First-principles data

When the gas-phase dissociation SiI(NMe2)⁻ → SiI + NMe2⁻ is calculated with ωB97M-V//ωB97X-D3(BJ) (remark: not checked against measurements), the D(0 K) is 4.11 eV.
When the gas-phase dissociation MoF5(NHMe)⁻ → MoF5⁻ + NHMe is calculated with ωB97M-V//ωB97X-D3(BJ) (remark: not checked against measurements; far from the other functionals), the D(0 K) is 2.24 eV.
We ran ωB97M-V//ωB97X-D3(BJ) on H⁺ elimination from InH(OH₂)⁺ in vacuum to yield In(OH₂) (remark: not checked against measurements) and found that its D(0 K) is 8.87 eV.
When the reaction ZrCl₂Br₂⁺(g) → ZrCl₂Br⁺(g) + Br(g) is calculated with ωB97M-V//ωB97X-D3(BJ) (remark: not checked against measurements), the D(0 K) is 1.47 eV.
We ran ωB97M-V//ωB97X-D3(BJ) on the gas-phase dissociation W(NtBu)(NMe2)⁺ → W(NtBu) + NMe2⁺ (remark: not checked against measurements; a ground state's spin is unsure; spin-contaminated; the ion is taken intact, though it has a lower isomer) and found that its D(0 K) is 6.03 eV.
We ran ωB97M-V//ωB97X-D3(BJ) on the gas-phase dissociation CrO⁻ → Cr⁻ + O (remark: not checked against measurements; a ground state's spin is unsure) and found that its D(0 K) is 4.82 eV.
When the gas-phase dissociation MoMeF⁻ → MoF + CH3⁻ is calculated with ωB97M-V//ωB97X-D3(BJ) (remark: not checked against measurements; a ground state's spin is unsure), the D(0 K) is 3.31 eV.
We ran ωB97M-V//ωB97X-D3(BJ) on the gas-phase dissociation SnMe2(NH2)⁻ → SnMe(NH2)⁻ + CH3 (remark: not checked against measurements) and found that its D(0 K) is 2.55 eV.
We ran ωB97M-V//ωB97X-D3(BJ) on the gas-phase dissociation NEt2⁺ (rearranged) → NEt⁺ (rearranged) + C2H5 (parent molecule: diethylaminyl radical) (remark: not checked against measurements) and found that its D(0 K) is 4.93 eV.
We ran ωB97M-V//ωB97X-D3(BJ) on the dissociation of CoCl₃⁻ into CoCl₂ and Cl⁻ in the gas phase (remark: not checked against measurements) and found that its D(0 K) is 2.64 eV.
We ran ωB97M-V//ωB97X-D3(BJ) on the gas-phase dissociation WF3(NH2)⁻ → WF2(NH2) + F⁻ (remark: not checked against measurements; a ground state's spin is unsure) and found that its D(0 K) is 3.29 eV.
When the gas-phase reaction Ru(O₂CH)₂⁻ → Ru(O₂CH)⁻ + O₂CH is calculated with ωB97M-V//ωB97X-D3(BJ) (remark: not checked against measurements; a ground state's spin is unsure), the D(0 K) is 4.97 eV.
We ran ωB97M-V//ωB97X-D3(BJ) on the gas-phase dissociation MoO2(NEtMe)⁻ → MoO2 + NEtMe⁻ (remark: not checked against measurements) and found that its D(0 K) is 4.89 eV.
We ran ωB97M-V//ωB97X-D3(BJ) on the gas-phase dissociation Hf(SH)4⁻ → Hf(SH)3⁻ (rearranged) + SH (remark: not checked against measurements) and found that its D(0 K) is 1.83 eV.
When the gas-phase dissociation In(MeCp)Me⁻ (rearranged) → In(MeCp)⁻ + CH3 is calculated with ωB97M-V//ωB97X-D3(BJ) (remark: not checked against measurements), the D(0 K) is 2.27 eV.
We ran ωB97M-V//ωB97X-D3(BJ) on F⁺ elimination from PbF₄⁺ in vacuum to yield PbF₃ (remark: not checked against measurements) and found that its D(0 K) is 6.95 eV.
We ran ωB97M-V//ωB97X-D3(BJ) on the gas-phase dissociation Nb(NtBu)(NEt2)3⁺ → Nb(NEt2)3 + NtBu⁺ (rearranged) (remark: not checked against measurements) and found that its D(0 K) is 4.88 eV.
We ran ωB97M-V//ωB97X-D3(BJ) on the gas-phase dissociation BEt⁺ (rearranged) → B⁺ + C2H5 (remark: not checked against measurements) and found that its D(0 K) is 3.57 eV.
When the dissociation of IrS₂⁻ into IrS and S⁻ in the gas phase is calculated with ωB97M-V//ωB97X-D3(BJ) (remark: not checked against measurements; unsure, as CCSD(T) disagrees), the D(0 K) is 4.85 eV.
We ran ωB97M-V//ωB97X-D3(BJ) on the gas-phase dissociation GaMe2(CH2tBu)⁺ → GaMe(CH2tBu)⁺ + CH3 (remark: not checked against measurements) and found that its D(0 K) is 0.78 eV.
When H⁺ elimination from InH(NH₂)⁺ in vacuum to yield In(NH₂) is calculated with ωB97M-V//ωB97X-D3(BJ) (remark: not checked against measurements; a structure keeps a stray imaginary mode), the D(0 K) is 7.95 eV.
We ran ωB97M-V//ωB97X-D3(BJ) on the gas-phase dissociation CH3C≡CH⁺ → C2H + CH3⁺ (parent molecule: propyne) (remark: not checked against measurements) and found that its D(0 K) is 5.27 eV.
We ran ωB97M-V//ωB97X-D3(BJ) on the gas-phase dissociation Ir(Me-amd)(C2H4)2⁻ → Ir(C2H4)2 + Me-amd⁻ (Me-amd: N,N'-dimethylacetamidinato) (remark: not checked against measurements) and found that its D(0 K) is 1.73 eV.
When the splitting of gaseous VH⁻ into a neutral vanadium atom and a singly charged hydrogen anion is calculated with ωB97M-V//ωB97X-D3(BJ) (remark: not checked against measurements; a ground state's spin is unsure), the D(0 K) is 2.29 eV.